cubic NiAl in Pm-3m, Hf diffusing by the vacancy mechanism, Al-site substitutional–vacancy pair, vacancy also on the Al site by PBEsol on r2SCAN geometries (remark: not checked against measurements) => vacancy–solute binding energy, positive for attraction 0.43 eV
cubic TiC in Fm-3m, Co diffusing by the vacancy mechanism, C-site substitutional–vacancy pair, vacancy also on the C site by r²SCAN (remark: not checked against measurements) => vacancy–solute binding energy, positive for attraction 0.21 eV
hexagonal TaSi2 in P6_222, Au diffusing by the vacancy mechanism, Si-site substitutional–vacancy pair, vacancy also on the Si site by RPBE on r2SCAN geometries (remark: not checked against measurements) => vacancy–solute binding energy, positive for attraction 0.06 eV
hexagonal TaN in P-6m2, Mo diffusing by the vacancy mechanism, Ta-site substitutional–vacancy pair, vacancy also on the Ta site by r²SCAN (remark: not checked against measurements) => vacancy–solute binding energy, positive for attraction 0.26 eV